* hexagonal vanadium disilicide (P6<sub>2</sub>22, #180), interstitial Br (Br<sub>i</sub>) diffusion, Br sits on an Si site and kicks that Si out at equilibrium, highest saddle for migration in the (001) plane, coordination 3 V, 2 Si, off-site Si host atoms: r²SCAN Bader charge of Br -0.99 e, Bader volume of Br 16.6 Å³